DFT results

MoSeS (C2/m), sheet, 1 layer; DFT (LDA) (remark: doubtful: it includes the strain energy of another functional's geometry); formation energy: -0.86 eV per atom
Hf3ZrS8 (No. 10); HSE06@PBE; calculated band gap: 1.69 eV